Calculated properties

We ran HSE06+D3(BJ) on trigonal ZrPb2S5Se (space group P3m1) and found that its elastic stiffness coefficient c13 is 18.66 GPa, its elastic stiffness coefficient c33 is 42.45 GPa, its elastic stiffness coefficient c44 is 8.88 GPa and its Poisson's ratio (Hill) is 0.286. When monoclinic ordered Pb2CdS1.5Se1.5 (space group C2/m) (+2.25% [010] uniaxial strain) is calculated with PET-OMat-S (machine-learned potential), the total energy per atom referenced to zero strain is 2.424 meV/atom and the uniaxial stress σ (positive in tension) is 1.304 GPa. When orthorhombic Hg2ZnSSe2 (space group Imm2) is calculated with DFT-PBEsol, the average volume per atom is 25.2 Å³/atom. When trigonal RbKNaRhH6 (space group P3m1) is calculated with DFT-PBEsol, the Hill shear modulus is 9.11 GPa, the Young's modulus (Voigt–Reuss–Hill average) is 22.33 GPa, the highest Γ-point phonon frequency of the simulation cell is 1840 1/cm, the enthalpy of mixing ΔH_mix from the P-3m1 end members K2NaRhH6 and Rb2NaRhH6 is 1.383 meV/atom, the Poisson's ratio (Hill) is 0.225 and the isotropic aggregate V_P is 3.195 km s⁻¹.